First-principles data

| formula | symmetry | functional | E_f [eV/atom] |
|---|---|---|---|
| Ba2Sr2As2O | I4/mmm | PBEsol | -1.67 |